Calculated properties

r2SCAN ΔSCF on r2SCAN+rVV10 geometries predicts that an F atom (bonded to W; one of 4 alike) of intact adsorbed WF6 on clean m-HfO2(-111) (surface concentration Γ = 0.76 nm⁻²) (remark: not checked against measurements; at best metastable, as a reacted form is lower) has a F 1s BE shift (reference: F attached to W in WF6 vapor) of -3.02 eV, an initial-state part of BE(F 1s) − BE(1s of W-bonded F in WF6 gas) of -1.73 eV and a final-state component ΔE_final of the F 1s shift from F bonded to W in WF6 gas of -1.29 eV.
PBEsol ΔSCF on r2SCAN+rVV10 geometries gives an F atom (bonded to 2 Al and Ru of the surface) of reacted WF6 (split into F4W (on Al and Ru) and 2 × F (on Al and Ru)) on bare RuAl (110) substrate (surface concentration Γ = 1.00 nm⁻²) (remark: not checked against measurements; other products may be lower) a F 1s BE shift (after adding the work function of the surface without adsorbates, reference: F attached to W in WF6 vapor) of -3.82 eV.